the reaction CHN(CH)CH2CHN* → CHN(CH)CHCHN* + H* on Co/Si-terminated CoSi2(110) / rev-vdW-DF2 (remark: this method missed its lab check) / E_TS − E_IS, with the adsorbed reactant as initial state: 0.89 eV
ZnTe in F-43m, Zn-site In, charge state +1, free-carrier scattering neglected, defect concentration 1 × 10²⁰ cm⁻³ / HSE06 (partly with r²SCAN force constants) + T-matrix and Boltzmann transport (remark: the same calculation in r2SCAN missed its lab check on dopants that give free carriers; the defect's scattering is probably a little low; the change in the bonds probably reaches beyond the atoms calculated) / lattice thermal conductivity (T = 300 K, boundary mean free path Λ_b = 20 nm): 2.74 W/(m K) / lattice thermal conductivity (T = 300 K, boundary mean free path Λ_b = 100 nm): 5.76 W/(m K) / lattice thermal conductivity (T = 300 K, boundary mean free path Λ_b = 1000 nm): 11.3 W/(m K)
amorphous oxide with a metal composition of In:Ga:Zn = 1:2:1, O atom (bonded to 1 In, 1 Ga and 1 Zn; 3.85 Å from the defect) at interstitial H (charge -1; as a hydroxyl; nearest metals Ga at 2.4 Å, Zn at 2.6 Å, In at 3.0 Å, Ga at 3.1 Å and Ga at 3.5 Å) / HSE06 on r²SCAN geometries (remark: such values missed their lab check; a learned potential made the glass; it may ionize in a larger cell; metals trap two of the electrons, and in HSE06 such forms are almost never as stable as charge +1) / nuclear quadrupole coupling constant C_Q of ¹⁷O: 5.62 MHz
GaN(10-10) terminated by one OH per top Ga and one H per top N, after OH→F substitution of 4.1 per nm², removal of one surface atom as GaF3(g), 0.99 nm^2 surface supercell / r²SCAN+rVV10 (remark: not checked against measurements; an upper bound) / energy cost of removal at the easiest site found, with any ligands abstracted from the surface: 6.99 eV
monoclinic HfO2 in P21/c, Ca on Hf's site next to N on O's site, charge +3, on the O site with 3 Hf at 2.04 to 2.14 Å, atom: O with 1 N at 1.40 Å, 2 Hf at 2.21 to 2.44 Å and 1 Ca at 2.43 Å, 1.4 Å from the defect / PBEsol ΔSCF on r²SCAN geometries (remark: such values missed their lab check) / O 1s binding energy shift with respect to the corresponding site in the pristine bulk: 3.17 eV / O 1s core-level binding energy shift relative to the average over O sites in the perfect crystal: 2.94 eV
hydroxylated α-cristobalite SiO₂(101) (single silanols, 4.9 OH/nm²), reaction O-InMe2* + H2Se → O-InMe(SeH)* + CH4 (co-reactant's ligand exchange; following O-H* + InMe3 → O-InMe2* + CH4; the grafted In is bonded to one O and one OH of the surface), slab area 1.63 nm² per cell / r²SCAN+rVV10 (remark: charges from the smooth valence density) / Bader atomic charge on the reacting O centre at the saddle point: -1.46 e / Bader atomic charge on the reacting In centre at the saddle point: 1.44 e / Bader atomic charge on the reacting C centre at the saddle point: -0.47 e / Bader atomic charge on the reacting Se centre at the saddle point: -0.41 e
C₂H₅ abstraction from adsorbed Al(C2H5)2(Cp), giving Al(C2H5)(Cp)* + C₂H₅*, on Al/Ru-terminated RuAl(110) / harmonic transition-state theory on RPBE//rev-vdW-DF2 / common logarithm of the reaction probability per molecule striking the surface from the gas at 300 °C: -0.3
O₂ on cubic (zinc-blende) ZnS(110) precovered with one H₂S per top Zn site, of which one third is dissociated as SH + H, intact molecule, surface coverage 0.82 nm^-2 / HSE06-D3//r²SCAN+rVV10 (remark: not checked against measurements; at best metastable, as a reacted form is lower in r2SCAN+rVV10) / energy of adsorption, negative when adsorption is favorable: -0.10 eV
wurtzite ZnO in P63mc, N on O's site next to interstitial Li, in its lowest form at each charge / HSE06 hybrid DFT (remark: not checked against measurements) / ΔE^f (q = +1, E_F = E_v, hydrostatic, ΔV/V_0 = -1.5%): 100 meV / ΔE^f (q = +1, E_F = E_v, hydrostatic, ΔV/V_0 = +1.5%): -103 meV / E_form(ε_biax = -2%) − E_form(ε_biax = 0), (001) plane, q = +1, E_F = E_V: 148 meV / E_form(ε_biax = +2%) − E_form(ε_biax = 0), (001) plane, q = +1, E_F = E_V: -232 meV / E_form(ε = -1%) − E_form(ε = 0), uniaxial σ ∥ [100], q = +1, E_F = E_V, lowest-energy orientation: 48 meV / E_form(ε = +1%) − E_form(ε = 0), uniaxial σ ∥ [100], q = +1, E_F = E_V, lowest-energy orientation: -18 meV
otherwise adsorbate-free InN(10-10) surface, reaction NH3(g) + CH3* → NH2* + CH4(g) (exchange with a surface group; the molecule's H atom bonds to the surface group's C atom, and the rest of the molecule stays on the surface) at a surface In atom, H adsorbed on a neighbouring N atom, 1.61 nm² slab cell / RPBE//r²SCAN+rVV10 (remark: not checked against measurements; the barrier may be largely the molecule's release from another site) / activation barrier from the adsorbed state: 1.51 eV / TS energy vs. separated reactants: 0.62 eV / backward barrier from an intermediate: 1.16 eV
a Ge dangling bond (backed by two Ge and one O) near the interface of GeO2 on Ge(001), 0.9 Å into the Ge from interface 1, total charge 0, reaction: Ge• + HF → Ge-F + H / r²SCAN+rVV10 (remark: one path at one site in one model; a route with other bond changes is lower; an end point may not be fully relaxed; more than one step, with one saddle converged; not checked against measurements) / E_TS − E(DB⁰) − E(HF, gas): 1.23 eV
a-In-Zn-O (cation ratio In:Zn = 1:2), O atom (neighbours Zn at 1.97 Å (which has 4 O), Zn at 1.98 Å (4 O), Zn at 2.02 Å (4 O), In at 2.16 Å (6 O)), non-defective cell, melt-quench realization 3 / r2SCAN meta-GGA (remark: not checked against measurements; a learned potential made the glass) / initial-state O 1s core-level shift (CLS) from the mean O binding energy in the defect-free film: -0.12 eV
a-In-Ga-O (cation ratio In:Ga = 1:5), Ga atom (with a share of the trapped electrons; neighbours O at 1.87, 1.88 and 1.92 Å; nearest metal Ga at 2.41 Å; 2.88 Å from the defect) at interstitial H (charge -1; as a hydroxyl; nearest metals Ga at 2.6 Å, Ga at 2.7 Å, Ga at 2.8 Å, Ga at 2.9 Å and Ga at 3.0 Å) / LAK ΔSCF on r²SCAN geometries (remark: not checked against measurements; a learned potential made the glass; metals trap two of the electrons, and in HSE06 such forms are almost never as stable as charge +1; includes a lasting rearrangement of the glass; without the cell's charged background, about 0.2 eV higher per unit of positive charge) / Ga 2p binding energy relative to the average for gallium in the defect-free film: -0.63 eV
HfSiO4 in I41/amd, B on Si's site next to a vacancy of O, charge 0, spin 1/2, about Cs symmetry, nucleus: Si with 4 O at 1.62 to 1.64 Å, 2.95 Å from the atom with the most spin / HSE06 hybrid DFT (remark: the isotropic part lacks core polarization) / ²⁹Si A-tensor principal component of least magnitude: -33.2 MHz / intermediate-magnitude principal value of the ²⁹Si hyperfine tensor: -33.6 MHz / ²⁹Si principal hyperfine coupling constant of largest magnitude: -35.9 MHz
amorphous-phase InGaZnO₄, O atom (bonded to 2 Ga and 1 Zn; 3.12 Å from the defect) at an O vacancy with one H 2.2 Å away (charge -1; as H on metal; the missing O was bonded to 1 Ga and 2 Zn; the metals nearest to the vacant site are Zn at 1.6 Å, Ga at 1.7 Å, Zn at 1.7 Å, Zn at 2.7 Å and Zn at 3.3 Å) / LAK on r²SCAN geometries (remark: such values missed their lab check; a learned potential made the glass; it may ionize in a larger cell; metals trap two of the electrons, and in HSE06 such forms are almost never as stable as charge +1) / nuclear quadrupole coupling constant C_Q of ¹⁷O: 4.25 MHz
gas-phase dissociation GaBr3(NHMe2) → GaBr2(NHMe2) + Br / CCSD(T)//ωB97X-D3(BJ) (remark: not checked against measurements) / 0 K bond dissociation energy: 3.92 eV
H-covered diamond(001)-2×1, neutral As atom on C's site, 1.01 nm² cell / RPBE//r²SCAN+rVV10 (remark: r2SCAN+rVV10 missed its lab check; a carrier lies partly on the slab's underside; its electronic state is in doubt; may include the trapping of the dopant's carrier) / segregation energy from the ninth to the third atomic layer (between the dimer rows), negative if favourable: -2.13 eV / segregation energy from the ninth to the third atomic layer (under a dimer row), negative if favourable: 0.19 eV / segregation energy to the 4th atomic layer from the 9th, between the dimer rows (negative = energetically favored): -1.25 eV / ΔE(9→4) under a dimer row, negative when favorable: 0.66 eV / energy change on moving the atom from the ninth to the sixth layer: -0.05 eV
heavily thallium-doped 4H-SiC (P6_3mc) with 1.56% silicon-site substitution (7.6×10²⁰ cm⁻³), charge-neutral periodic doping, hexagonal site bonded to 4 carbon atoms, cell fixed to the undoped r2SCAN lattice, dopant site symmetry 3m, no spin-orbit interaction / r2SCAN meta-GGA (remark: not checked against measurements; another form is close in energy, and other methods may prefer it; its carriers are neither clearly free nor bound; the valence band edge is ill-defined) / dopant-induced shift ΔE of the lowest-lying sublevel of the majority-spin valence-band edge: -0.208 eV / majority-spin spectral weight of the lowest VBM sublevel: 37 % / ΔE_VBM (doped − undoped, 2nd-lowest sublevel, maj. spin): 0.132 eV / share of the valence-band-edge spectral weight in its second-lowest split component (majority spin): 59 %
hexagonal La₂O₃ in P-3m1, La-site Cr, charge +3, atom: O with 1 Cr at 1.65 Å and 3 La at 2.76 to 3.23 Å, 1.6 Å from the defect / HSE06 ΔSCF on r²SCAN geometries (remark: such values missed their lab check) / O 1s binding energy shift with respect to the corresponding site in the pristine bulk: 2.87 eV / O 1s core-level binding energy shift relative to the average over O sites in the perfect crystal: 3.00 eV
splitting of surface-bound CHCC into surface-bound CH and C2 on the nitrogen-terminated (10-11) face of the epsilon phase of TaN / harmonic transition-state theory on optB88-vdW//rev-vdW-DF2 (remark: the same calculation in rev-vdW-DF2 missed its lab check on barriers) / log10(k_f/s⁻¹) at 200 °C: -1.9 / log10(k_f/s⁻¹) at 300 °C: 0.5 / log10(k_f/s⁻¹) at 400 °C: 2.2 / log10(k_rev/s⁻¹) at 300 °C, per site at unit coverages: -5.9
amorphous oxide with a metal composition of In:Ga:Zn = 1:1:2, O atom (neighbours Ga at 1.84 Å (which has 4 O), Zn at 1.91 Å (4 O), Zn at 1.93 Å (4 O)), defect-free quenched configuration #5, spectral broadening 1 eV, measured ZnO peak used as the energy calibration standard / r²SCAN with a full core hole (remark: such values missed their lab check; a learned potential made the glass) / E_onset (O K-edge, σ = 0.25 Mb): 532.11 eV / spectral centroid E_c of the oxygen K-edge absorption in the range 528 to 548 eV: 538.60 eV / photon energy at the only peak of the oxygen K-edge X-ray absorption spectrum: 536.6 eV
(CH3)3CNH2 adsorbed on Ru(0001) precovered with 2.9 PF3 per nm², 1.02 nm² cell / optB88-vdW//rev-vdW-DF2 (remark: the same calculation in rev-vdW-DF2 missed its lab check on clean surfaces) / E_ad (negative = bound): -1.82 eV / adsorption energy relative to that on the clean surface (positive = destabilized): -0.34 eV
Mg substituting for Si at the (131) twin boundary in C54 TiSi2, substituting for Si 1.5 Å from the boundary plane, one solute atom per 0.73 nm², with a the shortest axis and c the longest / r2SCAN meta-GGA (remark: not checked against measurements) / impurity segregation energy with respect to a substitutional lattice site in bulk TiSi₂ (negative if bound): -0.47 eV
bare Rh(111), N atom (bonded to 3 C and Al) of intact adsorbed AlH3(NMe3), coverage 1.01 per nm² / r²SCAN on r²SCAN+rVV10 geometries (remark: partly dissociated, with a bond stretched by over 18%; the hole is probably overscreened in this small cell) / Bader charge of N with the core hole (hole charge included): -1.22 e / number of electrons gained by the adsorbate on core-hole formation from Bader analysis, which overestimates the charge transfer: 0.51
balanced reaction 5 Ti(CH₃)Cl₃ + 11 Si₂H₆ → Ti₅Si₃ + 15 SiH₃Cl + 4 SiH₄ + 5 CH₄ (solid Ti₅Si₃, all other species gaseous) / ωB97M-V with measured sublimation enthalpies and rev-vdW-DF2's formation energy of the solid (remark: this method missed its lab check) / Δ_rH(298 K): -9.74 eV
individual gallium atom on otherwise adsorbate-free W₂N(001) with a tetragonal β-Mo₂N-type lattice / rev-vdW-DF2 (remark: the same calculation in r2SCAN+rVV10 missed its lab check on barriers; the surface is metastable, as it has a lower form) / lowest hopping diffusion barrier: 0.898 eV
MFM capacitor at V = 0 (film: Pca21 Hf₀.₅Zr₀.₅O₂ (001), both electrodes: TaC (111) with Ta termination), 8 cation planes thick, ordered alloy, rock-salt TaC strained to fit the film, abrupt single-domain model, polarization counted from cubic fluorite, polarized from bottom to top, with one O moved from the film's outermost layer into the electrode at the top interface, one per 79 Å², neutral cell / PBEsol with a finer k-mesh on r²SCAN+rVV10 geometries (remark: the same calculation in r2SCAN+rVV10 missed its lab check; an electrode reconstructed; the defect may be spread over several sites) / energy with that O displaced into the electrode, relative to leaving it in place: 2.85 eV
opening of the adsorbed cyclo[CCCHCHCH] ring into CHCHCHCC* on Al-terminated Ni₂Al₃(10-11) / rev-vdW-DF2 (remark: not checked against measurements) / reaction energy with each species adsorbed separately: 0.57 eV
β-Si₃N₄, P-P pair (P_Si–P_Si), total spin moment of 1 μB in the +1 charge state and 0 μB in the 0 charge state, with a metastable structure in the 0 charge state / DD-r²SCAN (remark: one charge is never the lowest (negative U)) / trap level E_t − E_v (0/+): 3.66 eV / trap depth E_c − E_t (0/+): 3.30 eV
HfZrO4 in Pc, Si on Hf's site next to interstitial O, polar orthorhombic phase, Hf and Zr in alternate (001) planes, charge -1, spin 1/2, about C1 symmetry, nucleus: O with 1 Si at 1.76 Å, 1 Hf at 2.18 Å and 1 Zr at 2.37 Å, 2.49 Å from the atom with the most spin / HSE06 hybrid DFT (remark: this charge is never the stable one) / local p-channel spin population (PAW-sphere projection): 0.031 electrons
bare (-111) surface of monoclinic ZrO₂, Cl atom (bonded to Si; 1.9 Å above the adsorbate-free surface's top heavy atom) of intact adsorbed SiCl4, at a coverage of 0.75/nm² / PBEsol ΔSCF on r²SCAN+rVV10 geometries (remark: not checked against measurements; at best metastable, as a reacted form is lower) / ΔBE(Cl 2p3/2) vs. Cl bonded to Si in SiCl₄(g): -2.62 eV
gaseous Ni(N2), name: (dinitrogen)nickel / binary-encounter-Bethe (BEB) theory on G0W0 levels//ωB97X-D3(BJ) (remark: not checked against measurements) / maximum of the total ionization cross section σ_ion(E) for electron collisions: 8.96 Å² / incident electron energy at maximum ionization cross section: 102 eV